DFT results

We ran r²SCAN ΔSCF on a Zn atom (neighbours O at 1.89, 1.90, 1.95 and 2.27 Å; nearest metal Zn at 2.97 Å; 2.9 Å from the defect) at interstitial H (charge +1; as a hydroxyl; nearest metals Ga at 2.4 Å, Zn at 2.5 Å, Zn at 2.6 Å, In at 2.9 Å and Zn at 2.9 Å) in amorphous phase of InGaZnO4 (270 K/ps quench) (remark: not checked against measurements; a learned potential made the glass; includes a lasting rearrangement of the glass; without the cell's charged background, about 0.2 eV higher per unit of positive charge) and found that its core-level Zn 2p binding-energy shift (relative to its element's mean in the defect-free film) is 0.20 eV.

When a Zn atom (neighbours O at 1.92, 1.94, 2.00 and 2.05 Å; nearest metal Zn at 2.90 Å) in amorphous indium gallium zinc oxide with an atomic ratio of In:Ga:Zn = 1:1:2 (defect-free quenched configuration #6) is calculated with LAK ΔSCF on r²SCAN geometries (remark: not checked against measurements; a learned potential made the glass), the core-level Zn 2p binding-energy shift (relative to its element's mean in the defect-free film) is 0.09 eV.

We ran LAK ΔSCF on r²SCAN geometries on a Zn atom (neighbours O at 1.93, 2.04, 2.12 and 2.15 Å; H at 1.77 Å; nearest metal Zn at 2.66 Å; 1.77 Å from the defect) at interstitial H (charge -1; as H on metal; nearest metals Zn at 1.8 Å, Zn at 1.9 Å, In at 2.1 Å, Zn at 2.9 Å and Zn at 3.0 Å) in amorphous In-Zn oxide (In:Zn = 1:3) (remark: not checked against measurements; a learned potential made the glass; usually not the lowest form at this charge; without the cell's charged background, about 0.2 eV higher per unit of positive charge) and found that its core-level Zn 2p binding-energy shift (relative to its element's mean in the defect-free film) is -0.10 eV.

When a Zn atom (neighbours O at 1.94, 1.95 and 2.08 Å; H at 1.70 Å; nearest metal Zn at 2.75 Å; 1.7 Å from the defect) at interstitial H (charge -1; as H on metal; nearest metals Zn at 1.7 Å, In at 1.8 Å, In at 2.4 Å, In at 3.1 Å and Zn at 3.6 Å) in amorphous indium gallium zinc oxide with an atomic ratio of In:Ga:Zn = 2:1:2 is calculated with HSE06 ΔSCF on r²SCAN geometries (remark: not checked against measurements; a learned potential made the glass; usually not the lowest form at this charge; without the cell's charged background, about 0.2 eV higher per unit of positive charge), the core-level Zn 2p binding-energy shift (relative to its element's mean in the defect-free film) is 0.05 eV.